DFT results

[DFT-r2SCAN] La2AgO (No. 63): average QTAIM atomic volume of La = 24.6 Å3, average QTAIM atomic volume of Ag = 28.2 Å3, average QTAIM atomic volume of O = 12.9 Å3
[DFT-r2SCAN] Fe3Al (No. 139): interband ε2 at 3 eV = 15, interband ε2 at 5 eV = 5.7
[DFT-r2SCAN] WRh6Pt2 (C2/m): average QTAIM charge of W = 1.26 e, average QTAIM charge of Rh = -0.05 e, average QTAIM charge of Pt = -0.49 e
[DFT-r2SCAN] SrCO3 (No. 12): average QTAIM atomic volume of Sr = 17.2 Å3, average QTAIM atomic volume of C = 3.3 Å3, average QTAIM atomic volume of O = 15.5 Å3